{"formula": "α-V₂Zn₂O₇", "sg": "C2/c", "xc": "r²SCAN", "magnetization M [Bohr magnetons per atom]": 0.0}
{"formula": "Zr₃Rh₂In₂ intermetallic", "sg": "I4/mmm", "xc": "PBEsol", "cell volume per atom [Å³/atom]": 19}
{"formula": "tetragonal NbLaO₄", "xc": "r²SCAN", "ΔHf [eV atom⁻¹]": -3.4}
{"formula": "Ni₃PdSi₄ (nickel palladium silicide)", "sg": "P2₁/m", "xc": "r²SCAN", "cell volume per atom [Å³/atom]": 13}
{"formula": "Pd7Tl", "sg": "P4/mmm", "case": "(112) surface", "xc": "r²SCAN", "adsorption energy of intact H₂O (r²SCAN) [eV]": -0.37}
{"formula": "LiCu₅Pt₆O₁₂ (lithium copper platinum oxide)", "sg": "P2/m", "case": "(013) face, slab: large", "xc": "r²SCAN", "r2SCAN Ead(H₂O) [eV]": -1.38, "r2SCAN Ead(NH₃) [eV]": -2.08, "r2SCAN adsorption energy difference (H₂O minus NH₃) [eV]": 0.70}
{"formula": "PrClF2", "sg": "P21/m", "xc": "r2SCAN+rVV10", "bulk modulus B [GPa]": 52}
{"formula": "NaPaF₆ (sodium protactinium fluoride)", "sg": "P4₂/m", "xc": "r2SCAN+rVV10", "shear modulus [GPa]": 23, "elastic modulus (E) [GPa]": 60}
{"formula": "BiI₃O₉", "sg": "P2₁/c", "xc": "r²SCAN", "EST (hole) [eV]": 0.54, "ε_STH − ε_VBM [eV]": 1.97}
{"formula": "CuRh₂Te₄ (copper rhodium telluride)", "sg": "Fd-3m", "xc": "r2SCAN+rVV10", "weighted surface energy γ̄ (Wulff shape) [J/m2]": 0.88, "flatness of the equilibrium crystal shape": 1, "elongation of the Wulff shape": 1, "ECS sphericity": 0.98, "ΔEf (5 nm particle) [eV atom⁻¹]": -0.234}
{"formula": "AgZn2BSe4", "sg": "I-42m", "xc": "r²SCAN", "calculated Eg^dir [eV]": 1.80}
{"formula": "scheelite-type HfGeO₄", "case": "Cu interstitial (Cuᵢ)", "xc": "the study of a defect (r2SCAN, against HSE06's band edges)", "formation energy of the defect with the Fermi level at mid-gap, under growth conditions that favour it [eV]": 4.05, "E_f(Cu_i) at EF = E_VBM + Eg/2 with μ_Cu at its elemental value [eV]": 4.05}
{"formula": "CaCl₂ (calcium chloride)", "sg": "Pa-3", "xc": "HSE06", "calculated Eg^dir [eV]": 6.89, "experiment": "CaCl2 (Pnnm): band gap 10.5 eV (single crystal, XPS and quantum yield)"}
{"formula": "La₆TcO₁₂ (lanthanum technetium oxide)", "sg": "R-3", "xc": "r²SCAN", "cell volume per atom [Å³/atom]": 16}
{"formula": "LuLaCaO₂F₄", "sg": "P3m1", "xc": "r²SCAN", "density [g/cc]": 6.15, "E_coh per atom [eV atom⁻¹]": 6.28}
{"formula": "w-BAs", "xc": "r2SCAN+rVV10", "density [g/cc]": 5.24, "formation energy ΔEcp relative to the most competing phases [meV atom⁻¹]": 18, "E_coh per atom [eV atom⁻¹]": 4.79, "experiment": "BAs (F-43m): density 5.22 g/cm³"}
{"formula": "PuGeO4", "sg": "I41/a", "xc": "r2SCAN+U", "shear modulus [GPa]": 75, "elastic modulus (E) [GPa]": 199}
{"formula": "SnTaZr₂YC₃(10-12) slab", "sg": "P6₃mc", "xc": "r²SCAN", "E_surf [J/m2]": 1.9}
{"formula": "chalcopyrite InLiSe₂", "xc": "r²SCAN", "bulk modulus B [GPa]": 34}
{"formula": "HfSnO₃ (hafnium tin oxide)", "sg": "R-3", "xc": "r²SCAN", "cell volume per atom [Å³/atom]": 18}
{"formula": "ZrBiBaKO₆", "sg": "F-43m", "xc": "PBEsol", "shear modulus [GPa]": 89, "elastic modulus (E) [GPa]": 221}
{"formula": "SrAs₂O₆", "sg": "P-31m", "xc": "HSE06", "magnetization M [Bohr magnetons per atom]": 0.0}
{"formula": "Li4HgGe2O7", "sg": "Cc", "xc": "r²SCAN", "calculated bandgap [eV]": 2.6}
{"formula": "SnGeO₄", "sg": "Pbcn", "xc": "r²SCAN", "cell volume per atom [Å³/atom]": 11}